Calculated properties

| crystal | case | method | theoretical band gap once filled with H [eV] |
|---|---|---|---|
| LiO4Ti2 spinel | element: H | r²SCAN | 0.44 |